Simulation summary

crystal  space group  case  theory  computed Eg [eV]
Ga2Al2As3Sb  R3m  on the lattice of Ga2Al2P3Sb  HSE  1.15